{"formula": "rhodium silicide", "sg": "Pnma", "case": "Cu diffusion via vacancies, Si-site species + V_Si pair, cell setting with b < a < c", "xc": "optB86b-vdW on r2SCAN geometries", "remark": "the same calculation in r2SCAN missed its lab check", "Q at fixed vacancy concentration [eV]": 0.35}
{"formula": "AlOs", "sg": "Pm-3m", "case": "Au diffusion via vacancies, Al-site substitutional–vacancy pair, vacancy also on the Al site", "xc": "PBEsol on r2SCAN geometries", "remark": "the same calculation in r2SCAN missed its lab check; a lower, disordered structure isn't counted; an upper bound", "Q at fixed vacancy concentration [eV]": 3.74}
{"formula": "iridium oxide", "sg": "P42/mnm", "case": "Cr diffusion via vacancies, Ir-site substitutional–vacancy pair, vacancy also on the Ir site", "xc": "PBEsol on r2SCAN geometries", "remark": "the same calculation in r2SCAN missed its lab check", "Q at fixed vacancy concentration [eV]": 4.33}
{"formula": "Al3Ni2", "sg": "P-3m1", "case": "La diffusion via vacancies, Ni-site substitutional–vacancy pair, vacancy also on the Ni site", "xc": "r2SCAN", "remark": "this method missed its lab check; an upper bound", "Q at fixed vacancy concentration [eV]": 2.00}
{"formula": "NiSi2", "sg": "Fm-3m", "case": "Rh migration by the vacancy mechanism, on Ni's site, paired with a vacancy of Ni", "xc": "r2SCAN", "remark": "this method missed its lab check; an upper bound", "Q at fixed vacancy concentration [eV]": 4.19}
{"formula": "AlSc", "sg": "Pm-3m", "case": "Y diffusion via vacancies, initial configuration Y on Al site plus V(Al), ground-state pair has Y shifted to the Sc site", "xc": "RPBE on r2SCAN geometries", "remark": "the same calculation in r2SCAN missed its lab check; the whole cell distorts, so it may depend on the cell's size; an upper bound", "Q at fixed vacancy concentration [eV]": 2.23}
{"formula": "NbN", "sg": "P-6m2", "case": "Ti migration by the vacancy mechanism, on Nb's site, paired with a vacancy of Nb", "xc": "RPBE on r2SCAN geometries", "remark": "the same calculation in r2SCAN missed its lab check", "Q at fixed vacancy concentration [eV]": 2.64}
{"formula": "dinickel silicide", "sg": "Pnma", "case": "Sb diffusion via vacancies, solute Sb substituted for Ni plus an Ni vacancy as the starting pair, whose minimum-energy configuration has Sb on the Si site, b < a < c", "xc": "PBEsol on r2SCAN geometries", "remark": "the same calculation in r2SCAN missed its lab check; an upper bound", "Q at fixed vacancy concentration [eV]": 0.93}
{"formula": "niobium carbide", "sg": "Fm-3m", "case": "Pd diffusion via vacancies, Nb-site substitutional–vacancy pair, vacancy also on the Nb site", "xc": "optB86b-vdW on r2SCAN geometries", "remark": "the same calculation in r2SCAN missed its lab check", "Q at fixed vacancy concentration [eV]": 4.01}
{"formula": "vanadium aluminum carbide", "sg": "P63/mmc", "case": "Bi diffusion via vacancies, Al-site substitutional–vacancy pair, vacancy also on the Al site", "xc": "r2SCAN", "remark": "this method missed its lab check; may not be converged with the cell's size", "Q at fixed vacancy concentration [eV]": 0.24}
{"formula": "tantalum hemicarbide", "sg": "P-3m1", "case": "Ge diffusion via vacancies, Ta-site substitutional–vacancy pair, vacancy also on the Ta site", "xc": "optB86b-vdW on r2SCAN geometries", "remark": "the same calculation in r2SCAN missed its lab check", "Q at fixed vacancy concentration [eV]": 2.75}
{"formula": "tungsten carbide", "sg": "P-6m2", "case": "Au diffusion via vacancies, W-site substitutional–vacancy pair, vacancy also on the W site", "xc": "r2SCAN", "remark": "this method missed its lab check", "Q at fixed vacancy concentration [eV]": 3.08}
{"formula": "tantalum nitride", "sg": "P-6m2", "case": "Pt diffusion via vacancies, N-site substitutional–vacancy pair, vacancy also on the N site", "xc": "RPBE on r2SCAN geometries", "remark": "the same calculation in r2SCAN missed its lab check; an upper bound", "Q at fixed vacancy concentration [eV]": 2.91}
{"formula": "hafnium nitride", "sg": "Fm-3m", "case": "Sc diffusion via vacancies, Hf-site substitutional–vacancy pair, vacancy also on the Hf site", "xc": "r2SCAN", "remark": "this method missed its lab check", "Q at fixed vacancy concentration [eV]": 4.71}
{"formula": "tantalum disilicide", "sg": "P6222", "case": "Bi diffusion via vacancies, Si-site substitutional–vacancy pair, vacancy also on the Si site", "xc": "PBEsol on r2SCAN geometries", "remark": "the same calculation in r2SCAN missed its lab check", "Q at fixed vacancy concentration [eV]": 0.53}
{"formula": "molybdenum monocarbide", "sg": "P-6m2", "case": "La diffusion via vacancies, Mo-site substitutional–vacancy pair, vacancy also on the Mo site", "xc": "r2SCAN", "remark": "this method missed its lab check", "Q at fixed vacancy concentration [eV]": 1.62}
{"formula": "titanium carbide", "sg": "Fm-3m", "case": "Li diffusion via vacancies, Ti-site substitutional–vacancy pair, vacancy also on the Ti site", "xc": "r2SCAN", "remark": "this method missed its lab check; a lower path may be missing", "Q at fixed vacancy concentration [eV]": 3.41}
{"formula": "Ti2CN", "sg": "I41/amd", "case": "Sc diffusion via vacancies, ordered-alloy cell, substitutional defect at Ti as a complex with a Ti monovacancy", "xc": "RPBE on r2SCAN geometries", "remark": "the same calculation in r2SCAN missed its lab check", "Q at fixed vacancy concentration [eV]": 4.21}
{"formula": "Al3Sc", "sg": "Pm-3m", "case": "Re migration by the vacancy mechanism, on Al's site, paired with a vacancy of Al", "xc": "RPBE on r2SCAN geometries", "remark": "the same calculation in r2SCAN missed its lab check", "Q at fixed vacancy concentration [eV]": 2.20}
{"formula": "vanadium nitride", "sg": "P-6m2", "case": "Mg diffusion via vacancies, V-site substitutional–vacancy pair, vacancy also on the V site", "xc": "PBEsol on r2SCAN geometries", "remark": "the same calculation in r2SCAN missed its lab check; a structure wasn't relaxed in its final electronic state", "Q at fixed vacancy concentration [eV]": 2.11}
{"formula": "CuAl2", "sg": "I4/mcm", "case": "Y migration by the vacancy mechanism, on Al's site, paired with a vacancy of Al", "xc": "optB86b-vdW on r2SCAN geometries", "remark": "the same calculation in r2SCAN missed its lab check; an upper bound", "Q at fixed vacancy concentration [eV]": 0.54}
{"formula": "TaB2", "sg": "P6/mmm", "case": "Ge migration by the vacancy mechanism, on Ta's site, paired with a vacancy of Ta", "xc": "r2SCAN", "remark": "this method missed its lab check; the ideal crystal is unstable in this method", "Q at fixed vacancy concentration [eV]": 4.30}
{"formula": "trinickel silicide", "sg": "Pm-3m", "case": "Bi diffusion via vacancies, initial configuration Bi on Ni site plus V(Ni), ground-state pair has Bi shifted to the Si site", "xc": "PBEsol on r2SCAN geometries", "remark": "the same calculation in r2SCAN missed its lab check; an upper bound", "Q at fixed vacancy concentration [eV]": 0.59}
{"formula": "ZrC", "sg": "Fm-3m", "case": "Ge migration by the vacancy mechanism, on C's site, paired with a vacancy of C", "xc": "RPBE on r2SCAN geometries", "remark": "the same calculation in r2SCAN missed its lab check", "Q at fixed vacancy concentration [eV]": 2.62}